Calculated properties

| compound | functional | remark | energy barrier for migration of the pair formed by Ta on a Rh site and a Rh vacancy [eV] |
|---|---|---|---|
| Ta diffusion in bulk Rh | PBEsol | the same calculation in r2SCAN missed its lab check | 2.12 |